kyawthuite (BiSbO4) (C2/c) was studied in DD-r²SCANH with spin-orbit coupling, where its DD-r²SCANH direct–fundamental gap difference E<sub>g</sub>,dir − E<sub>g</sub> equals 0.09 eV. Within DFT-PBEsol, ThRu<sub>2</sub>Ge<sub>2</sub> (I4/mmm) is found to have a ρ<sub>el</sub>-ph (T = 300 K, lowest-resistivity direction) of 12.19 uOhm cm, a ρ<sub>max</sub>/ρ<sub>min</sub> over crystal directions of 3.29, a phonon-limited electrical resistivity at 77 K from the Ziman formula of 4.20 uOhm cm, a phonon-limited temperature coefficient of resistivity α (300 K) of 0.35 % per K, an electron momentum relaxation time at room temperature (Drude model) of 11.7 fs and a PBEsol plasma energy of 4.28 eV. Within DFT-r2SCAN, KLi<sub>2</sub>BAs<sub>2</sub> (I4/mmm) is found to have an electronic contribution to the dielectric constant of 5.66. Within at 0 K, r²SCAN, lithium orthovanadate (Li<sub>3</sub>VO<sub>4</sub>) (Pmn2<sub>1</sub>) is found to have a largest component of the clamped Pockels tensor of 0.63 pm/V, a clamped (n³r)_max of 3.4 pm/V and a highest ratio of constant-strain n³r to relative permittivity along the field of 0.53 pm/V.